Task: estimate the r2SCAN-D4/SMD//B3LYP-D4 result for the hydrolytic ring opening of the silicon nitride model cluster Si(NH2)2NH(SiH2NH) at the Si–N bond of Si(NH2)2-NH with H3PO4 assistance in aqueous solution (3 further explicit waters, etchant at 1 mol/L, associative path) (remark: this method missed its lab check; the change with temperature is unreliable; ωB97M-V's Si-N barriers are far below those from measured etch rates).
Answer: log10(k_Eyring/s⁻¹) per bond at 80 °C with 1 mol/L etchant 10.9 and log10(k_Eyring/s⁻¹) per bond at 160 °C with 1 mol/L etchant 9.4

Task: estimate the LC-ωPBE-D3(BJ)/SMD//B3LYP-D4 result for the aqueous oxidation of the Si-Si bond of Si(NH2)3-SiH3 (a cluster model of silicon-rich nitride) by peracetic acid (3 further explicit waters, etchant at 1 mol/L, multistep oxidation) (remark: this method missed its lab check; the change with temperature is unreliable).
Answer: log10(k_Eyring/s⁻¹) per bond at 80 °C with 1 mol/L etchant 6.3

Q: What does r2SCAN-D4/SMD//B3LYP-D4 give for the aqueous oxidation of the Si-B bond of SiH2(OH)-BH3⁻ (a cluster model of boron-doped silicon) by H2O2 with HCl (3 further explicit waters, etchant at 1 mol/L, its parts already together, one-step oxidation) (remark: this method missed its lab check; the change with temperature is unreliable; another of the molecules may react from a side branch more easily; a lower path may exist)?
A: The common logarithm of the transition-state theory (TST) rate per bond per second with 1 molar pre-associated etchant at 80 °C is 2.4.

Task: estimate the r2SCAN-D4/SMD//B3LYP-D4 result for the aqueous SiH2(SiH3)-H + NH2O⁻ reaction (Si-H cleavage, Si cluster model) (3 further explicit waters, etchant at 1 mol/L, associative path) (remark: this method missed its lab check; the change with temperature is unreliable).
Answer: log10(k_Eyring/s⁻¹) per bond at 80 °C with 1 mol/L etchant 3.0

Task: estimate the DLPNO-CCSD(T)/CBS//B3LYP-D4 plus ωB97M-V/SMD solvation result for the rupture of the Hf–N linkage of HfF3-NH2, a molecular model of the oxidised hafnium nitride surface, by the F⁻ anion in aqueous medium (3 further explicit waters, etchant at 1 mol/L, a path on which the metal first binds the new group) (remark: this method missed its lab check; the change with temperature is unreliable; the metal has fewer neighbors than in many solids, so may react far more easily than its film; the metal may hold too few waters; ωB97M-V's barriers on metals are below measured ones).
Answer: log10(k_Eyring/s⁻¹) per bond at 80 °C with 1 mol/L etchant 4.7

Q: What does r2SCAN-D4/SMD//B3LYP-D4 give for water-induced Sn–O bond scission in aqueous SnF3-OSn(OH)3 (a molecular model of SnO2) (3 further explicit waters, in pure water, hydrolysis) (remark: this method missed its lab check; the change with temperature is unreliable; the metal has fewer neighbors than in many solids, so may react far more easily than its film; the metal may hold too few waters; ωB97M-V's barriers on metals are below measured ones; forms with a further bridge, which can be much lower, were left out)?
A: The log10 of the reaction rate per bond in 1/s from the Eyring equation for pure water at 80 °C is 2.9 and the log10 of the reaction rate per bond in 1/s from the Eyring equation for pure water at 160 °C is 4.7.

Q: What does ωB97M-V/C-PCM//B3LYP-D4 give for the aqueous cleavage of the Si-Ge bond of Si(OH)2-Ge on an edge of a ten-atom cage cut from silicon and capped with H, as on a (100) face, with Si elsewhere (a cluster model of SiGe) by water (3 further explicit waters, in pure water, associative path) (remark: this method missed its lab check; the change with temperature is unreliable; ωB97M-V's barriers for Ge and SiGe are far above those from measured etch rates)?
A: The log10 of the reaction rate per bond in 1/s from the Eyring equation for pure water at 80 °C is 2.5 and the log10 of the reaction rate per bond in 1/s from the Eyring equation for pure water at 160 °C is 2.8.

Q: What does LC-ωPBE-D3(BJ)/SMD//B3LYP-D4 give for Si–N bond cleavage in SiF3-N(SiH3)2 (silicon nitride cluster model) via acid hydrolysis with aqueous H3O⁺ (no further explicit waters, etchant at 1 mol/L, associative path) (remark: this method missed its lab check; the change with temperature is unreliable; with so few waters the barrier may be far off; ωB97M-V's Si-N barriers are far below those from measured etch rates)?
A: The log10(k_Eyring/s⁻¹) per bond at 80 °C with 1 mol/L etchant is -2.7 and the log10(k_Eyring/s⁻¹) per bond at 160 °C with 1 mol/L etchant is -1.0.

Task: estimate the PBE0-D3(BJ)/SMD//B3LYP-D4 result for aqueous Si–Si bond cleavage in Si(SiH3)3-SiH3 (a cluster model of silicon) by H2O with the assistance of NH3 (3 further explicit waters, etchant at 1 mol/L, associative path) (remark: this method missed its lab check; the change with temperature is unreliable).
Answer: log10(k_Eyring/s⁻¹) per bond at 80 °C with 1 mol/L etchant -4.4

Task: estimate the LC-ωPBE-D3(BJ)/SMD//B3LYP-D4 result for the aqueous oxidation of the Ge-Si bond of Ge(OH)-Si at a corner of a ten-atom cage cut from silicon and capped with H, as on a (111) face, with Si elsewhere (a cluster model of SiGe) by H2O2 (3 further explicit waters, etchant at 1 mol/L, multistep oxidation) (remark: this method missed its lab check; the change with temperature is unreliable; ωB97M-V's barriers for Ge and SiGe are far above those from measured etch rates).
Answer: log10(k_Eyring/s⁻¹) per bond at 80 °C with 1 mol/L etchant -6.6

Q: What does DLPNO-CCSD(T)/CBS//B3LYP-D4 plus ωB97M-V/SMD solvation give for the aqueous-phase reaction of F⁻ with SiH(SiH3)2-SiH3 (Si cluster model) that breaks the Si-Si bond (4 further explicit waters, etchant at 1 mol/L, associative path) (remark: this method missed its lab check; the change with temperature is unreliable)?
A: The log10(k_Eyring/s⁻¹) per bond at 80 °C with 1 mol/L etchant is -7.0.

Q: What does ωB97M-V/C-PCM//B3LYP-D4 give for the combined attack of HF and H3O⁺ on B(OH)F–OSi(OH)3 with B–O bond rupture in water (molecular model of borosilicate glass) (3 further explicit waters, etchant at 1 mol/L, its parts already together, associative path) (remark: this method missed its lab check; the change with temperature is unreliable; rough, as its top isn't a saddle)?
A: The common logarithm of the transition-state theory (TST) rate per bond per second with 1 molar pre-associated etchant at 80 °C is 6.1.

Q: What does PBE0-D3(BJ)/SMD//B3LYP-D4 give for the rupture of the Si–N linkage of Si(NH2)3–NH2 (a molecular model of silicon nitride) on reaction with the F⁻ ion in water (4 further explicit waters, etchant at 1 mol/L, associative path) (remark: this method missed its lab check; the change with temperature is unreliable; ωB97M-V's Si-N barriers are far below those from measured etch rates)?
A: The log10(k_Eyring/s⁻¹) per bond at 80 °C with 1 mol/L etchant is 3.1.

Task: estimate the DLPNO-CCSD(T)/CBS//B3LYP-D4 plus ωB97M-V/SMD solvation result for the aqueous cleavage of the Si-H bond of SiH(SiH3)F-H (a cluster model of silicon) by OH⁻ (3 further explicit waters, etchant at 1 mol/L, associative path) (remark: this method missed its lab check; the change with temperature is unreliable; another path, with a much lower barrier, may be taken instead; rough, as its top isn't a saddle).
Answer: log10(k_Eyring/s⁻¹) per bond at 80 °C with 1 mol/L etchant 6.4

Q: What does PBE0-D3(BJ)/SMD//B3LYP-D4 give for Si–O bond cleavage by H2O in the zirconium silicate cluster SiF3-OZr(OH)3 in aqueous solution (3 further explicit waters, in pure water, associative path) (remark: this method missed its lab check; the change with temperature is unreliable; the metal has fewer neighbors than in many solids, so may react far more easily than its film; the metal may hold too few waters; forms with a further bridge, which can be much lower, were left out)?
A: The log10 of the reaction rate per bond in 1/s from the Eyring equation for pure water at 80 °C is 5.6 and the log10 of the reaction rate per bond in 1/s from the Eyring equation for pure water at 160 °C is 6.9.

Task: estimate the DLPNO-CCSD(T)/CBS//B3LYP-D4 plus ωB97M-V/SMD solvation result for the aqueous cleavage of the Si-N bond of Si(NH2)3-NH2 (a cluster model of silicon nitride) by HF (no further explicit waters, etchant at 1 mol/L, associative path) (remark: this method missed its lab check; the change with temperature is unreliable; ωB97M-V's Si-N barriers are far below those from measured etch rates).
Answer: log10(k_Eyring/s⁻¹) per bond at 80 °C with 1 mol/L etchant 7.6

Q: What does ωB97M-V/C-PCM//B3LYP-D4 give for NH3-assisted hydrolysis of the Ge-H bond in GeH2(GeH3)-H, a Ge cluster model, in water (3 further explicit waters, etchant at 1 mol/L, direct path with no adduct) (remark: this method missed its lab check; the change with temperature is unreliable; ωB97M-V's barriers for Ge and SiGe are far above those from measured etch rates)?
A: The log10(k_Eyring/s⁻¹) per bond at 80 °C with 1 mol/L etchant is -12.1.

Task: estimate the LC-ωPBE-D3(BJ)/SMD//B3LYP-D4 result for Si-H bond scission in Si(OSiH3)2(SiH3)-H by OH⁻ with N(CH3)4⁺ in aqueous solution (model of silicon's native oxide) (3 further explicit waters, etchant at 1 mol/L, its parts already together, associative path) (remark: this method missed its lab check; the change with temperature is unreliable).
Answer: common logarithm of the transition-state theory (TST) rate per bond per second with 1 molar pre-associated etchant at 80 °C 6.2

Task: estimate the PBE0-D3(BJ)/SMD//B3LYP-D4 result for the aqueous cleavage of the Si-Ge bond of SiH2(OH)-GeH3 (a cluster model of SiGe) by F⁻ with NH4⁺ (3 further explicit waters, etchant at 1 mol/L, its parts already together, associative path) (remark: this method missed its lab check; the change with temperature is unreliable; ωB97M-V's barriers for Ge and SiGe are far above those from measured etch rates).
Answer: common logarithm of the transition-state theory (TST) rate per bond per second with 1 molar pre-associated etchant at 80 °C 5.2

Q: What does LC-ωPBE-D3(BJ)/SMD//B3LYP-D4 give for the aqueous cleavage of the Si-N bond of Si(OSiH3)2(NH2)-NHSiH3 (a cluster model of silicon oxynitride) by HF with HCl (3 further explicit waters, etchant at 1 mol/L, its parts already together, associative path) (remark: this method missed its lab check; the change with temperature is unreliable; probably overstates the barrier, as another protonated group would leave first; another path, with a much lower barrier, may be taken instead; ωB97M-V's Si-N barriers are far below those from measured etch rates)?
A: The common logarithm of the transition-state theory (TST) rate per bond per second with 1 molar pre-associated etchant at 80 °C is 7.3.